{"compound": "tantalum(III) nitride", "space_group": "P-62m", "system": "interstitial H diffusion", "method": "r2SCAN+rVV10 on rescaled r2SCAN geometries", "remark": "not checked against measurements", "migration barrier for diffusion in three dimensions (without zero-point energy) [eV]": 3.11, "migration barrier for diffusion in three dimensions (with zero-point energy from r2SCAN) [eV]": 3.16}
{"compound": "molybdenum monophosphide", "space_group": "P-6m2", "system": "interstitial H diffusion", "method": "r2SCAN", "remark": "not checked against measurements", "migration barrier for diffusion in three dimensions (without zero-point energy) [eV]": 1.73, "migration barrier for diffusion in three dimensions (with zero-point energy) [eV]": 1.74}